DFT results

With HSE06 on r²SCAN geometries, we obtain for the (111) ISF in ZnS (zinc sulfide) in F-43m (ε<sub>⊥</sub> = +3% (tension positive), energies as enthalpies at the resulting constant normal stress, period 45 Å) (remark: not checked against measurements) a calculated reference band gap, defect-free bulk of 3.163 eV.
Calculations on the gas-phase ion-pair dissociation e⁻ + MnOBr → MnBr⁺ + O⁻ + e⁻ with r²SCAN-D4//ωB97X-D3(BJ) (remark: not checked against measurements) yield a thermochemical onset at 0 K of 10.57 eV.